{"compound": "cubic Nb6GaSn", "space_group": "Pm-3", "method": "DFT-PBE", "remark": "doubtful: it includes the strain energy of another functional's geometry", "alloy formation enthalpy from the Pm-3n parent compounds Nb3Sn and Nb3Ga [meV atom⁻¹]": 14.45}